SevenNet-0 (machine-learned potential) gives V4Co4SiGe3 (P-43m) a volume of 14 Å³/atom.
HSE06 gives monoclinic ordered AgGaS0.5Se1.5 (#5) (+1.6% biaxial strain in the (001) plane) a longest distance from Ga to its first shell of neighbours of 2.434 Å and a strain normal to the (001) plane of -1.749 %.
PBEsol predicts that LaLuCu2O2Se2 (P4mm) has a volume of 16 Å³/atom.
HSE06 predicts that tetragonal ordered Ta1.5Nb0.5Cr (#123) (on the lattice of Ta3NbMo2) (remark: without LO-TO splitting) has a highest zone-center phonon of 282 cm-1.
optB86b-vdW gives Ga3B2NAs4 (R3m) a computed band gap of 0.0 eV.
vdW-DF gives trigonal HfRuBr6 (#162) a volume of 32 Å³/atom.
MACE-MPA-0 (machine-learned potential) gives monoclinic ordered Zn0.5Hg0.5Se (#8) (+2% uniaxial strain along [001]) (remark: without LO-TO splitting) a highest zone-center phonon of 187 cm-1.
PBEsol gives ScAu5 (P-62m) a lowest optical phonon at the zone centre (negative if imaginary) of 55.23 cm⁻¹, a resistivity from phonons at 300 K (in the basal plane) of 24.43 μΩ cm, a resistivity from phonons at 300 K (along c) of 13.39 μΩ cm, an electron-phonon coupling constant λ of 0.569 and an electrons' mean free path at 300 K of 7.376 nm.
SevenNet-l3i5 (machine-learned potential) gives Rb2NaAlF6 (P-3m1) a formation energy of -3.2 eV/atom.
r2SCANh gives rock-salt AlN (at 20 GPa) a computed band gap of 6.6 eV. Measurements on AlN (2H, P63mc) at ambient pressure find a band gap of 6.2 eV (direct).
HSE06 predicts that tetragonal TaMnRu2 (#123) has a computed band gap of 0.0 eV.
r²SCAN gives rhombohedral La2AsTe (#166) (-0.5% biaxial strain in the (11-20) plane) a density of states within about 0.2 eV of the Fermi level of 0.438 states/eV per atom, a mean Fermi velocity of 5.431 10⁵ m/s, an energy relative to the unstrained cell of 0.590 meV/atom and a mean in-plane stress, positive in tension of -0.598 GPa.